DFT results

alpha-Al2O3, aluminum–oxygen divacancy, in its lowest form at each charge | r²SCAN (remark: not checked against measurements) | relaxation volume ΔV_rel of the -1 charge state, Fermi energy at the valence band edge: 4.2 Å^3 | relaxation volume at charge -1, Fermi level at the bottom of the conduction band: -3.8 Å^3 | linear strain dependence of the formation energy under in-plane biaxial tension on (001), defect charge -1, Fermi level pinned at the valence band edge: -170 meV/% | lowest slope of formation energy vs. tensile strain among defect orientations, uniaxial stress along [100], charge -1, Fermi level at the valence band maximum: -95 meV/% | upper limit over orientations of the formation energy vs. tensile strain slope, uniaxial stress along [100], charge -1, Fermi energy at the valence band edge: -7 meV/%
GaInZnO4 (R3m), substitutional Pt impurity at the Zn site | DD-RSH-CAM | nearest-neighbour Pt–O distance, charge state +1: 2.02 Å | Pt off-site displacement, q = +1: 0.31 Å | nearest-neighbour Pt–O distance, charge state 0: 2.02 Å | Pt off-site displacement, q = 0: 0.50 Å
a-In–Ga–Zn–O with cation ratio In:Ga:Zn = 1:1:4, O atom (neighbours Ga at 1.86 Å (which has 4 O), Zn at 1.93 Å (4 O), In at 2.28 Å (5 O), In at 2.63 Å (4 O); 2.73 Å from the defect) at an O vacancy (charge 0; the missing O was bonded to 2 In and 2 Zn; nearest metals In at 1.8 Å, In at 2.2 Å, Zn at 2.4 Å, Zn at 3.0 Å and Zn at 3.4 Å), 1 eV broadening, energy scale calibrated to ZnO's measured peak | r2SCAN with half a core hole (remark: such values missed their lab check; a learned potential made the glass; it may ionize in a larger cell) | O K-edge absorption threshold (taken at a cross-section of 0.25 Mb): 531.30 eV | centroid energy of the O K-edge absorption spectrum between 528 and 548 eV: 538.01 eV | energy of the 1st of 2 peaks in the oxygen K-edge X-ray absorption spectrum: 536.6 eV | energy position of oxygen K-edge XANES peak 2 of 2: 543.5 eV
(100)-oriented β-ZrF4 surface, reaction ZrBr4* → Zr vacancy + ZrBr4(g) at a top Zr atom (originally bonded to 6 F), 1.54 nm² cell | rev-vdW-DF2//r2SCAN+rVV10 (remark: not checked against measurements; a state may be metastable) | etch product desorption energy: 1.10 eV
gas-phase dissociative electron attachment e⁻ + RuEt(CO) → Ru(CO) + C2H5⁻ | CCSD(T)//ωB97X-D3(BJ) (remark: not checked against measurements) | minimum energy thermochemically required for the reaction at 0 K: 2.79 eV
clean Cu(100) surface after uptake of 1.0 N atoms/nm², 1.01 nm² cell | r2SCAN+rVV10 | mean Bader charge before modification of surface Cu bonded to 1 N of the added atoms: -0.01 e | mean Bader charge of surface Cu bonded to 1 added N, after modification: 0.22 e | mean d(Cu–Cu) of intact back bonds, pre-modification, surface Cu receiving 1 added N: 2.502 Å | average length of the unbroken Cu–Cu back bonds after surface modification, for surface Cu atoms with 1 added N attached: 2.544 Å
silylation channel of the gas-phase BCl3 + SiH4 reaction leading to BCl2SiH3 + HCl | PW6B95-D3(BJ)//ωB97X-D3(BJ) (remark: not checked against measurements) | ΔH‡(298 K) relative to separated reactants on the singlet surface: 177.9 kJ/mol
NiAl (Pm-3m), in tension along [111], other stresses relaxed | RPBE | true stress in tension at 1% strain: 2.51 GPa | true stress in tension at 2.5% strain: 5.83 GPa | true stress in tension at 5% strain: 10.4 GPa | true stress in tension at 7.5% strain: 14.0 GPa | true stress in tension at 10% strain: 16.5 GPa | true stress in tension at 12.5% strain: 18.2 GPa
B–Ni pair (neutral atoms, isolated), lowest electronic state found, head-on collision, by centre-of-mass energy | scalar-relativistic MP2 (remark: not checked against measurements) | distance of closest approach at 30 eV: 0.867 Å | distance of closest approach at 100 eV: 0.676 Å | distance of closest approach at 300 eV: 0.501 Å | distance of closest approach at 1000 eV: 0.3178 Å | distance of closest approach at 3000 eV: 0.196 Å
elementary step CHC* → CH* + C* on the silicon-terminated (011) surface of IrSi (indexed with b < a < c) | r2SCAN+rVV10//rev-vdW-DF2 (remark: not checked against measurements) | reaction energy for separately adsorbed reactants and products: 1.61 eV
Kr–Pb pair (neutral atoms, isolated), lowest electronic state found, spin-unrestricted | scalar-relativistic r2SCAN | spin-squared expectation value ⟨S²⟩ at 1.4 Å: 2.01 | spin-squared expectation value ⟨S²⟩ at 1.5 Å: 2.01 | spin-squared expectation value ⟨S²⟩ at 1.6 Å: 2.01 | spin-squared expectation value ⟨S²⟩ at 1.8 Å: 2.01 | spin-squared expectation value ⟨S²⟩ at 2 Å: 2.01 | spin-squared expectation value ⟨S²⟩ at 2.2 Å: 2.01
additional O atom in a-Ti35Si22N43, in one cell, at the most stable site, with nearby atoms Si 1.66, Ti 2.04, Ti 2.12, Ti 2.20 Å away, without zero-point energy | r²SCAN (remark: not checked against measurements; a learned potential made the glass) | absorption energy per atom at the most stable site relative to triplet-state O2 gas: -4.29 eV